* orthorhombic LiLa4NiO8 in Cmmm: r²SCAN+U nearest neighbours (Ni–O) 1.84 Å, nearest neighbours (Li–O) 1.92 Å, nearest neighbours (La–O) 2.35 Å